- isolated neutral H–Cr atom pair, lowest-energy electronic solution found, vs. two non-interacting atoms: scalar-relativistic ωB97M-V (remark: not checked against measurements) interaction energy at a separation of 0.6 Å 36.76 eV, interaction energy at a separation of 0.7 Å 21.63 eV, interaction energy at a separation of 0.8 Å 12.81 eV, interaction energy at a separation of 0.9 Å 7.288 eV, interaction energy at a separation of 1 Å 3.678 eV, interaction energy at a separation of 1.1 Å 1.288 eV
- isolated neutral Be–Zr atom pair, lowest-energy electronic solution found, vs. two non-interacting atoms: scalar-relativistic r2SCAN (remark: not checked against measurements) interaction energy at a separation of 0.1 Å 10963.0 eV, interaction energy at a separation of 0.125 Å 7564.2 eV, interaction energy at a separation of 0.15 Å 5465.0 eV, interaction energy at a separation of 0.2 Å 3174.0 eV, interaction energy at a separation of 0.25 Å 2056.2 eV, interaction energy at a separation of 0.3 Å 1416.7 eV
- isolated neutral C–Ta atom pair, lowest-energy electronic solution found, vs. two non-interacting atoms: scalar-relativistic ωB97M-V (remark: not checked against measurements; lacks spin-orbit coupling, which matters here) interaction energy at a separation of 0.8 Å 121.2 eV, interaction energy at a separation of 0.9 Å 69.88 eV, interaction energy at a separation of 1 Å 39.45 eV, interaction energy at a separation of 1.1 Å 20.87 eV, interaction energy at a separation of 1.2 Å 9.608 eV, interaction energy at a separation of 1.3 Å 2.791 eV
- isolated neutral Si–Y atom pair, lowest-energy electronic solution found, vs. two non-interacting atoms: scalar-relativistic LDA (remark: not checked against measurements) interaction energy at a separation of 0.5 Å 1094.6 eV, interaction energy at a separation of 0.6 Å 612.8 eV, interaction energy at a separation of 0.7 Å 372.6 eV, interaction energy at a separation of 0.8 Å 243.5 eV, interaction energy at a separation of 0.9 Å 164.4 eV, interaction energy at a separation of 1 Å 110.1 eV
- isolated neutral Kr–Bi atom pair, lowest-energy electronic solution found, vs. two non-interacting atoms: scalar-relativistic Hartree-Fock (remark: not checked against measurements; lacks spin-orbit coupling, which matters here) interaction energy at a separation of 1.1 Å 189.3 eV, interaction energy at a separation of 1.2 Å 129.2 eV, interaction energy at a separation of 1.3 Å 89.97 eV, interaction energy at a separation of 1.4 Å 63.45 eV, interaction energy at a separation of 1.5 Å 45.12 eV, interaction energy at a separation of 1.6 Å 32.30 eV
- isolated neutral Zn–Se atom pair, lowest-energy electronic solution found, vs. two non-interacting atoms: scalar-relativistic PBE0 (remark: not checked against measurements) interaction energy at a separation of 2 Å -0.951 eV, interaction energy at a separation of 2.2 Å -1.174 eV
- an isolated pair of neutral Ne and Ru atoms, lowest electronic state found, relative to the separate atoms: scalar-relativistic r2SCAN (remark: not checked against measurements) interaction energy at a separation of 0.2 Å 8281.9 eV, interaction energy at a separation of 0.25 Å 5121.4 eV, interaction energy at a separation of 0.3 Å 3333.2 eV, interaction energy at a separation of 0.35 Å 2280.5 eV, interaction energy at a separation of 0.4 Å 1628.5 eV, interaction energy at a separation of 0.45 Å 1194.4 eV
- isolated neutral Si–Sb atom pair, lowest-energy electronic solution found, vs. two non-interacting atoms: scalar-relativistic LDA (remark: not checked against measurements) interaction energy at a separation of 2.2 Å -3.808 eV
- isolated neutral Ti–Rb atom pair, lowest-energy electronic solution found, vs. two non-interacting atoms: scalar-relativistic ωB97M-V (remark: not checked against measurements) interaction energy at a separation of 0.6 Å 813.6 eV, interaction energy at a separation of 0.7 Å 503.1 eV, interaction energy at a separation of 0.8 Å 318.6 eV, interaction energy at a separation of 0.9 Å 203.2 eV, interaction energy at a separation of 1 Å 132.9 eV, interaction energy at a separation of 1.1 Å 88.85 eV
- isolated neutral S–Cd atom pair, lowest-energy electronic solution found, vs. two non-interacting atoms: scalar-relativistic LDA (remark: not checked against measurements) interaction energy at a separation of 0.6 Å 812.1 eV, interaction energy at a separation of 0.7 Å 493.1 eV, interaction energy at a separation of 0.8 Å 292.9 eV, interaction energy at a separation of 0.9 Å 176.1 eV, interaction energy at a separation of 1 Å 108.7 eV, interaction energy at a separation of 1.1 Å 68.76 eV
- isolated neutral Zn–Tc atom pair, lowest-energy electronic solution found, vs. two non-interacting atoms: scalar-relativistic r2SCAN (remark: not checked against measurements) interaction energy at a separation of 0.3 Å 8201.4 eV, interaction energy at a separation of 0.35 Å 5517.7 eV, interaction energy at a separation of 0.4 Å 3817.4 eV, interaction energy at a separation of 0.45 Å 2730.8 eV, interaction energy at a separation of 0.5 Å 2011.0 eV, interaction energy at a separation of 0.6 Å 1062.3 eV
- an isolated pair of neutral Sr and Cd atoms, lowest electronic state found, relative to the separate atoms: scalar-relativistic r2SCAN (remark: not checked against measurements) interaction energy at a separation of 1.3 Å 62.62 eV, interaction energy at a separation of 1.4 Å 43.23 eV, interaction energy at a separation of 1.5 Å 30.27 eV, interaction energy at a separation of 1.6 Å 21.51 eV, interaction energy at a separation of 1.8 Å 11.41 eV, interaction energy at a separation of 2 Å 6.374 eV
- isolated neutral Ne–K atom pair, lowest-energy electronic solution found, vs. two non-interacting atoms: scalar-relativistic r2SCAN (remark: not checked against measurements) interaction energy at a separation of 2.6 Å 0.111 eV, interaction energy at a separation of 2.8 Å 0.066 eV, interaction energy at a separation of 3 Å 0.044 eV
- isolated neutral In–Ta atom pair, lowest-energy electronic solution found, vs. two non-interacting atoms: scalar-relativistic Hartree-Fock (remark: not checked against measurements; lacks spin-orbit coupling, which matters here) interaction energy at a separation of 1.8 Å 11.89 eV, interaction energy at a separation of 2 Å 5.179 eV, interaction energy at a separation of 2.2 Å 1.853 eV, interaction energy at a separation of 2.4 Å 0.317 eV, interaction energy at a separation of 2.6 Å -0.309 eV
- isolated neutral F–Na atom pair, lowest-energy electronic solution found, vs. two non-interacting atoms: scalar-relativistic MP2 (remark: not checked against measurements) interaction energy at a separation of 0.9 Å 42.00 eV, interaction energy at a separation of 1 Å 27.47 eV, interaction energy at a separation of 1.1 Å 15.93 eV, interaction energy at a separation of 1.2 Å 7.697 eV, interaction energy at a separation of 1.3 Å 2.389 eV, interaction energy at a separation of 1.4 Å -0.902 eV
- isolated neutral N–Ne atom pair, lowest-energy electronic solution found, vs. two non-interacting atoms: scalar-relativistic PBE0 (remark: not checked against measurements) interaction energy at a separation of 2.2 Å 0.258 eV, interaction energy at a separation of 2.4 Å 0.110 eV, interaction energy at a separation of 2.6 Å 0.044 eV
- isolated neutral Na–Si atom pair, lowest-energy electronic solution found, vs. two non-interacting atoms: scalar-relativistic ωB97M-V (remark: not checked against measurements) interaction energy at a separation of 1.4 Å 9.669 eV, interaction energy at a separation of 1.5 Å 7.155 eV, interaction energy at a separation of 1.6 Å 5.105 eV, interaction energy at a separation of 1.8 Å 2.150 eV, interaction energy at a separation of 2 Å 0.360 eV, interaction energy at a separation of 2.2 Å -0.624 eV
- isolated neutral Ca–Sn atom pair, lowest-energy electronic solution found, vs. two non-interacting atoms: scalar-relativistic LDA (remark: not checked against measurements) interaction energy at a separation of 0.6 Å 1005.5 eV, interaction energy at a separation of 0.7 Å 586.3 eV, interaction energy at a separation of 0.8 Å 360.6 eV, interaction energy at a separation of 0.9 Å 233.9 eV, interaction energy at a separation of 1 Å 157.2 eV, interaction energy at a separation of 1.1 Å 107.4 eV
- isolated neutral K–Se atom pair, lowest-energy electronic solution found, vs. two non-interacting atoms: scalar-relativistic ωB97M-V (remark: not checked against measurements) interaction energy at a separation of 1.1 Å 79.49 eV, interaction energy at a separation of 1.2 Å 52.49 eV, interaction energy at a separation of 1.3 Å 35.04 eV, interaction energy at a separation of 1.4 Å 23.79 eV, interaction energy at a separation of 1.5 Å 16.45 eV, interaction energy at a separation of 1.6 Å 11.32 eV
- an isolated pair of neutral Cr and Zr atoms, lowest electronic state found, relative to the separate atoms: scalar-relativistic CCSD(T) (remark: not checked against measurements) interaction energy at a separation of 1.4 Å 10.31 eV, interaction energy at a separation of 1.5 Å 4.921 eV, interaction energy at a separation of 1.8 Å -0.520 eV, interaction energy at a separation of 2 Å -1.103 eV
- an isolated pair of neutral Mg and I atoms, lowest electronic state found, relative to the separate atoms: scalar-relativistic CCSD(T) (remark: not checked against measurements) interaction energy at a separation of 0.2 Å 11150.5 eV, interaction energy at a separation of 0.25 Å 6882.9 eV, interaction energy at a separation of 0.3 Å 4586.9 eV, interaction energy at a separation of 0.35 Å 3197.9 eV, interaction energy at a separation of 0.4 Å 2264.7 eV, interaction energy at a separation of 0.45 Å 1639.0 eV
- an isolated pair of neutral F and Tl atoms, lowest electronic state found, relative to the separate atoms: scalar-relativistic ωB97M-V (remark: not checked against measurements; lacks spin-orbit coupling, which matters here) interaction energy at a separation of 0.9 Å 137.2 eV, interaction energy at a separation of 1 Å 86.33 eV, interaction energy at a separation of 1.1 Å 53.61 eV, interaction energy at a separation of 1.2 Å 31.71 eV, interaction energy at a separation of 1.3 Å 17.47 eV, interaction energy at a separation of 1.4 Å 8.419 eV
- isolated neutral Na–Y atom pair, lowest-energy electronic solution found, vs. two non-interacting atoms: scalar-relativistic MP2 (remark: not checked against measurements) interaction energy at a separation of 2.2 Å 2.023 eV, interaction energy at a separation of 2.4 Å 1.306 eV, interaction energy at a separation of 2.6 Å 0.900 eV, interaction energy at a separation of 2.8 Å 0.340 eV, interaction energy at a separation of 3 Å 0.081 eV
- an isolated pair of neutral Ge and Y atoms, lowest electronic state found, relative to the separate atoms: scalar-relativistic Hartree-Fock (remark: not checked against measurements) interaction energy at a separation of 0.3 Å 8015.9 eV, interaction energy at a separation of 0.35 Å 5413.0 eV, interaction energy at a separation of 0.4 Å 3762.9 eV, interaction energy at a separation of 0.45 Å 2683.7 eV, interaction energy at a separation of 0.5 Å 1980.7 eV, interaction energy at a separation of 0.6 Å 1092.0 eV